Simulation summary

HgTl2SiTe4 [I-42m, No. 121]; r²SCAN+rVV10; computed lowest direct bandgap: 0.86 eV; computed band-gap energy (incl. SOC): 0.53 eV
SrK2AsS4 [P1, No. 1]; hybrid DFT (HSE06); computed lowest direct bandgap: 2.68 eV; computed band-gap energy (incl. SOC): 2.63 eV
CsTl3In2Cl6 [C2/m]; r²SCAN+rVV10; computed lowest direct bandgap: 2.65 eV; computed band-gap energy (incl. SOC): 2.41 eV
AlZn2AgSe4 [I-42m, No. 121]; hybrid DFT (HSE06); computed lowest direct bandgap: 2.21 eV; computed band-gap energy (incl. SOC): 2.15 eV
PtNiO4 [Cmmm, No. 65]; hybrid DFT (HSE06); computed lowest direct bandgap: 0.66 eV
CrInO4F [C2/m, No. 12]; hybrid DFT (HSE06); computed lowest direct bandgap: 3.93 eV; computed band-gap energy (incl. SOC): 3.82 eV
TcCuO4 [Cmcm, No. 63]; hybrid DFT (HSE06); computed lowest direct bandgap: 1.11 eV; computed band-gap energy (incl. SOC): 1.02 eV
AlFeCrTi [F-43m, No. 216]; hybrid DFT (HSE06); computed lowest direct bandgap: 2.01 eV